{"compound": "Cu3GeTe4", "space_group": "I-42m", "system": "(312) surface", "method": "r2SCAN+rVV10", "E_surf [J m-2]": 0.62}
{"compound": "InB3O6 (111)", "space_group": "#5", "method": "DFT-r2SCAN", "E_surf [J m-2]": 0.59}
{"compound": "ZrPtGa (11-22)", "space_group": "#190", "method": "DFT-r2SCAN", "E_surf [J m-2]": 1.71}
{"compound": "Y2Ni3Si5", "space_group": "Ibam", "system": "(130) surface, no spin", "method": "DFT-r2SCAN", "E_surf [J m-2]": 1.61}
{"compound": "CuGeAs2 (110)", "space_group": "#122", "method": "DFT-r2SCAN", "E_surf [J m-2]": 0.71}
{"compound": "HgGa4Sb4Te", "space_group": "R3m", "system": "(11-23) surface", "method": "r2SCAN+rVV10", "E_surf [J m-2]": 0.64}
{"compound": "NaNi4Zn8 (101)", "space_group": "#139", "system": "no spin", "method": "DFT-r2SCAN", "E_surf [J m-2]": 1.41}
{"compound": "Cu2CdIn2Se5 (510)", "space_group": "#20", "method": "DFT-r2SCAN", "E_surf [J m-2]": 0.46}
{"compound": "CuAu I (101)", "method": "DFT-r2SCAN", "E_surf [J m-2]": 1.12}
{"compound": "Ti8W7 (301)", "space_group": "#136", "method": "DFT-r2SCAN", "E_surf [J m-2]": 2.65}
{"compound": "MnNi2 (114)", "space_group": "#141", "method": "DFT-r2SCAN", "E_surf [J m-2]": 2.24}
{"compound": "FeNi4Zn3 (110)", "space_group": "#123", "method": "DFT-r2SCAN", "E_surf [J m-2]": 1.99}
{"compound": "ZrFe4Si2", "space_group": "Pnnm", "system": "(130) surface", "method": "DFT-r2SCAN", "E_surf [J m-2]": 2.16}
{"compound": "B2 CaCd", "space_group": "Pm-3m", "system": "(110) surface", "method": "DFT-r2SCAN", "E_surf [J m-2]": 0.68}
{"compound": "Cd4OS3", "space_group": "I-42m", "system": "(103) surface", "method": "DFT-r2SCAN", "E_surf [J m-2]": 0.65}
{"compound": "Sc3Hf5N8 (01-12)", "space_group": "#166", "method": "DFT-r2SCAN", "E_surf [J m-2]": 1.60}
{"compound": "Mn3FeSi4 (02-21)", "space_group": "#146", "method": "DFT-r2SCAN", "E_surf [J m-2]": 2.04}
{"compound": "wurtzite ZnO (21-30)", "space_group": "#186", "method": "DFT-r2SCAN", "E_surf [J m-2]": 1.17}
{"compound": "YFe4Si2 (121)", "space_group": "#58", "method": "DFT-r2SCAN", "E_surf [J m-2]": 1.97}
{"compound": "CuPt-ordered GaAs0.5P0.5 (01-15)", "method": "r2SCAN+rVV10", "remark": "may be polar", "E_surf [J m-2]": 1.20}
{"compound": "LiBaAlF6 (102)", "space_group": "#14", "method": "DFT-r2SCAN", "E_surf [J m-2]": 0.55}
{"compound": "Cu2AlBSe4 (110)", "space_group": "#82", "method": "DFT-r2SCAN", "remark": "perhaps lowered by a distortion", "E_surf [J m-2]": 0.76}
{"compound": "UMn6Ge6 (101)", "space_group": "#71", "method": "DFT-r2SCAN", "E_surf [J m-2]": 1.33}
{"compound": "Zn3SeS2", "space_group": "Cc", "system": "(13-3) surface", "method": "DFT-r2SCAN", "E_surf [J m-2]": 0.50}
{"compound": "Cu5Ag4 (001)", "space_group": "#139", "method": "DFT-r2SCAN", "E_surf [J m-2]": 1.02}
{"compound": "CaZn2 (031)", "space_group": "#74", "method": "DFT-r2SCAN", "E_surf [J m-2]": 0.93}
{"compound": "FeSbTe (001)", "space_group": "#14", "system": "no spin", "method": "DFT-r2SCAN", "E_surf [J m-2]": 0.92}
{"compound": "YZnGe (10-14)", "space_group": "#194", "method": "DFT-r2SCAN", "E_surf [J m-2]": 1.19}
{"compound": "ZrCuGe2 (112)", "space_group": "#129", "method": "DFT-r2SCAN", "E_surf [J m-2]": 1.54}
{"compound": "CuBe2GaS4 (101)", "space_group": "#82", "method": "DFT-r2SCAN", "E_surf [J m-2]": 0.92}
{"compound": "ScFe6Ga6 (101)", "space_group": "#71", "method": "DFT-r2SCAN", "E_surf [J m-2]": 1.72}
{"compound": "CaBi2 (010)", "space_group": "#63", "method": "r2SCAN+rVV10", "E_surf [J m-2]": 0.54}